Crystal & Symmetry & Functional & Remark & Formation energy [eV per atom] \\
\hline
ZnPbSn2P3Sb & P1 & LAK & doubtful: it includes the strain energy of another functional's geometry & -0.03 \\